MgPd4Zn5 in P4/mmm by r2SCAN meta-GGA → bare conduction-electron plasma energy E_p 5.99 eV, minimum Drude plasma frequency over polarization directions 5.07 eV, lowest plasmon frequency 11.90 eV, quasi-static Q_LSPR (−ε_1/ε_2) at 633 nm 1.2, solar absorptance α_s (opaque) 27 %, daylight transmittance of a 10 nm film 36 %
Ag2Au9Ga in P4/mmm by r2SCAN meta-GGA → bare conduction-electron plasma energy E_p 7.11 eV, minimum Drude plasma frequency over polarization directions 6.96 eV, quasi-static Q_LSPR (−ε_1/ε_2) at 633 nm 2.4, solar absorptance α_s (opaque) 22 %, daylight transmittance of a 10 nm film 49 %, width of the hyperbolic region 0.00 eV
La3Ni4Sn4 in Immm by r2SCAN meta-GGA → bare conduction-electron plasma energy E_p 3.01 eV, minimum Drude plasma frequency over polarization directions 2.30 eV, lowest plasmon frequency 13.04 eV, solar absorptance α_s (opaque) 49 %, daylight transmittance of a 10 nm film 37 %, width of the hyperbolic region 0.00 eV
Sr2YPd3Sb4 in P-4m2 by r2SCAN+rVV10 → bare conduction-electron plasma energy E_p 3.30 eV, minimum Drude plasma frequency over polarization directions 1.18 eV, lowest plasmon frequency 13.09 eV, solar absorptance α_s (opaque) 55 %, daylight transmittance of a 10 nm film 40 %, width of the hyperbolic region 0.07 eV
Ca2PtIn3 in P63/mmc by r2SCAN meta-GGA → bare conduction-electron plasma energy E_p 3.85 eV, minimum Drude plasma frequency over polarization directions 3.67 eV, lowest plasmon frequency 11.81 eV, quasi-static Q_LSPR (−ε_1/ε_2) at 633 nm 0.23, solar absorptance α_s (opaque) 41 %, daylight transmittance of a 10 nm film 25 %
AuZn2 in Cmcm by r2SCAN meta-GGA → bare conduction-electron plasma energy E_p 8.28 eV, minimum Drude plasma frequency over polarization directions 7.66 eV, lowest plasmon frequency 10.93 eV, quasi-static Q_LSPR (−ε_1/ε_2) at 633 nm 1.0, solar absorptance α_s (opaque) 22 %, daylight transmittance of a 10 nm film 19 %
BaRhGa2 in Pmmn by r2SCAN meta-GGA → bare conduction-electron plasma energy E_p 3.75 eV, minimum Drude plasma frequency over polarization directions 2.06 eV, lowest plasmon frequency 11.46 eV, quasi-static Q_LSPR (−ε_1/ε_2) at 633 nm 0.14, solar absorptance α_s (opaque) 43 %, daylight transmittance of a 10 nm film 37 %
Hf4CuAg in P4/mmm by r2SCAN meta-GGA → bare conduction-electron plasma energy E_p 3.15 eV, minimum Drude plasma frequency over polarization directions 2.43 eV, lowest plasmon frequency 13.64 eV, solar absorptance α_s (opaque) 44 %, daylight transmittance of a 10 nm film 22 %, width of the hyperbolic region 0.00 eV